According to DFT-r2SCAN, Bi2O2Se (bismuth oxyselenide) [P-3m1] has a ρ_calc of 9.05 g/cm3, an energy above the convex hull of competing phases of 72 meV atom⁻¹ and a cohesive energy of 3.53 eV per atom. According to DFT-PBE, Mn2Ge [P-3m1] has a ρ_calc of 8.22 g/cm3, an energy above the convex hull of competing phases of 53 meV atom⁻¹, a cohesive energy of 3.89 eV per atom and a density of states at the Fermi level of 0.68 per eV per atom. According to DFT-r2SCAN, Sr4Au9In13 [P-6m2] has a ΔEf of -0.6 eV per atom. According to DFT-r2SCAN, Sc2Be2P [R-3m] has a ΔEf of -0.7 eV per atom. At the r2SCAN+rVV10 level, RbLiSiP2 [P21/c] shows a volume of 22 Å³ per atom. At the r2SCAN+U level, Sr3Ca2Fe3O12 [R3] shows a volume of 12 Å³ per atom. According to DD-r2SCANH with spin-orbit coupling, Ba2Be2SnO6 [R-3m] has a DD-r2SCANH minimum direct gap minus fundamental gap of 0.00 eV. At the r2SCAN+rVV10 level, K3AsTe4 [Pnma] shows a volume of 38 Å³ per atom.